| compound | space group | case | method | remark | result |
|---|---|---|---|---|---|
| rhombohedral CaHgF2I2 | R-3m | - | DFT (PBE) | - | lattice constant a 5.992 Å; lattice constant c 21.32 Å; density 4.002 g/cm³; mean distance to the nearest neighbour 2.352 Å |
| rhombohedral Ti2VTa2C5 | R-3m | +3% biaxial strain in the (0001) plane, other dimensions held | DFT (PBE) | - | density of states within about 0.2 eV of the Fermi level 0.391 states/eV per atom; energy relative to the unstrained cell 37.64 meV/atom; mean in-plane stress, positive in tension 18.21 GPa |
| trigonal Ga3P2As | P3m1 | - | DFT (PBE) | - | bulk modulus 71 GPa |
| rhombohedral Ge5SiN8 | R-3m | +0.75% biaxial strain in the (11-20) plane | DFT (PBE) | - | lattice constant a 5.855 Å; lattice constant c 14.36 Å; density 5.912 g/cm³; mean distance to the nearest neighbour 1.938 Å; shortest distance from Si to its first shell of neighbours 1.941 Å; longest distance from Si to its first shell of neighbours 1.947 Å |
| trigonal NbSi7C8 | P3m1 | - | DFT-LDA | - | density of states within about 0.4 eV of the Fermi level 0.127 states/eV per atom |
| Ti2ZrMoC4 | C2/m | -1.5% biaxial strain in the (001) plane, other dimensions held | r2SCAN meta-GGA | - | density of states within about 0.2 eV of the Fermi level 0.319 states/eV per atom; energy relative to the unstrained cell 10.96 meV/atom; mean in-plane stress, positive in tension -10.98 GPa |
| monoclinic Ti2IrNiSi2 | P21/m | -0.75% uniaxial strain along [001] | PET-OMat-S (machine-learned potential) | - | energy relative to the unstrained cell 0.568 meV/atom; uniaxial stress, positive in tension -1.692 GPa |
| zinc-blende GaP | F-43m | -1.2% biaxial strain in the (001) plane | MACE-MPA-0 (machine-learned potential) | - | energy relative to the unstrained cell 2.280 meV/atom; mean in-plane stress, positive in tension -1.465 GPa |
| clinocervantite (antimony tetroxide) | - | +1.5% uniaxial strain along [100] | PET-OMAD-S+D3(BJ) (machine-learned potential) | without LO-TO splitting | top optical phonon 752 cm-1 |
| Ti3CoSi4 | Pm | - | PET-OMat-S (machine-learned potential) | - | shear modulus (Hill average) 70.88 GPa; Young's modulus (Hill average) 183.5 GPa; Poisson's ratio (Hill average) 0.295; longitudinal speed of sound in a polycrystal 7.239 km/s; transverse speed of sound in a polycrystal 3.906 km/s; elastic Debye temperature 537.7 K |
| NaLiTa2O6 | R3 | -0.75% uniaxial strain along [0001] | DFT (PBE) | - | volume 11.6 Å³/atom |
| tetragonal HfZrN2 | P4/mmm | +2.4% biaxial strain in the (001) plane | DFT (PBEsol) | - | strain normal to the (001) plane -0.974 % |
| tetragonal VFeN2 | P-4m2 | - | DFT (PBEsol) | - | density of states within about 0.2 eV of the Fermi level 0.771 states/eV per atom; mean Fermi velocity 2.232 10⁵ m/s; spin polarisation near the Fermi level -0.91 %; largest spin moment on one atom 0.317 μB |
| HfZr2TiSe8 | P-4m2 | - | SevenNet-0 (machine-learned potential) | - | volume 23.2 Å³/atom |
| trigonal Ga2SbI | P3m1 | - | r2SCAN meta-GGA | - | theoretical band gap 0.00 eV |
| rhombohedral IrCo | R-3m | -0.5% biaxial strain in the (0001) plane | MACE-MPA-0 (machine-learned potential) | - | volume 12.9 Å³/atom |